## YGaAlN3 in P3m1
PET-OMat-S (machine-learned potential) results
ΔEf: -0.85 eV atom⁻¹

## ordered TiSe1.5S0.5, freestanding sheet, +1.5% biaxial strain in its plane
PET-MAD-S 1.6+D3(BJ) (machine-learned potential) results
strain energy per atom: 4.626 meV/atom
mean in-plane stress (σxx + σyy)/2 (negative in compression): 1.411 N/m

## spinel cadmium indate
PBE results
polycrystalline shear modulus in the Voigt-Reuss-Hill approximation: 44.32 GPa
Young's modulus E in the Hill approximation: 119.1 GPa
elastic stiffness coefficient c11: 165.3 GPa
elastic stiffness coefficient c12: 107.2 GPa
elastic stiffness coefficient c44: 58.84 GPa

## indium gallium arsenide InGa2As3 in I-4m2, +2.4% biaxial strain in the (001) plane, other dimensions held
PBE+D3(BJ) results
lowest optical phonon frequency at Γ (imaginary shown as negative): 56.01 cm-1